Computed values

formula  symmetry  case  functional  result
Pt1 Sn2 Ti6  P$\bar{6}$2m  neutral Sn vacancy (V$_{\mathrm{Sn}}$), supercell size: 27 atoms  r2SCAN  mean density of states in a window of roughly ±0.4 eV centred on E$_{F}$ 1.094 states/eV per atom
Co1 Ga3 Sc1  Pm$\bar{3}$m  neutral Sc on the Ga site (Sc$_{\mathrm{Ga}}$) (14-fold site), supercell size: 30 atoms  HSE06  mean density of states in a window of roughly ±0.4 eV centred on E$_{F}$ 0.354 states/eV per atom
Mg1 Sr8  I4/mmm  -  OFR2  mean density of states in a window of roughly ±0.4 eV centred on E$_{F}$ 1.279 states/eV per atom
Al9 Hf2 Sc1  P4/mmm  -  mBEEF  mean density of states in a window of roughly ±0.4 eV centred on E$_{F}$ 0.354 states/eV per atom
Zr3Ni8Al  Cm  -  HSE06  mean density of states in a window of roughly ±0.4 eV centred on E$_{F}$ 0.496 states/eV per atom
Ca1 Cu1 Mg1  P31m  -  TM  mean density of states in a window of roughly ±0.4 eV centred on E$_{F}$ 0.609 states/eV per atom
Pt2 Ta5 V1  P$\bar{4}$m2  -  r2SCAN  mean density of states in a window of roughly ±0.4 eV centred on E$_{F}$ 0.828 states/eV per atom; spin polarization near the Fermi level 11.42 %; highest spin magnetic moment among all atomic sites 1.231 μ_B; mixing energy relative to V$_{3}$Pt and Ta$_{3}$Pt in the Pm$\bar{3}$n structure 8.079 meV per atom
Ag3 Au1 In1  R3m  substitutional Mg impurity at the In site (Mg$_{\mathrm{In}}$), 1/7 substitution  r2SCAN  mean density of states in a window of roughly ±0.4 eV centred on E$_{F}$ 0.300 states/eV per atom
Bi1 Co1 Cu1 Sn1  P3m1  neutral Cu vacancy (V$_{\mathrm{Cu}}$), supercell size: 36 atoms  HSE06  mean density of states in a window of roughly ±0.4 eV centred on E$_{F}$ 0.453 states/eV per atom
La8Ru3Pt2  P-1  -  r2SCAN+SOC  mean density of states in a window of roughly ±0.4 eV centred on E$_{F}$ 0.672 states/eV per atom
Mg1 Sc1 Zn3  P2$_{1}$/m  neutral Zn vacancy (V$_{\mathrm{Zn}}$) (9-fold site), supercell size: 40 atoms  PBEsol  mean density of states in a window of roughly ±0.4 eV centred on E$_{F}$ 0.538 states/eV per atom
4H-Ag  P63/mmc  -  LDA  mean density of states in a window of roughly ±0.4 eV centred on E$_{F}$ 0.263 states/eV per atom